Computed values

amorphous-phase InGaZnO<sub>4</sub>, Ga atom (neighbours O at 1.78, 1.85 and 1.87 Å; H at 1.63 Å; nearest metal Zn at 2.87 Å; 1.63 Å from the defect) at an O vacancy holding one H (charge +1; as H on metal; the missing O was bonded to 2 In, 1 Ga and 1 Zn; nearest metals Ga at 1.7 Å, In at 2.4 Å, Zn at 2.6 Å, In at 2.8 Å and Zn at 3.2 Å) | LAK on r²SCAN geometries (remark: such values missed their lab check; a learned potential made the glass) | ⁷¹Ga quadrupole coupling C_Q (eQV_zz/h) 10.8 MHz | electric field gradient asymmetry parameter 0.60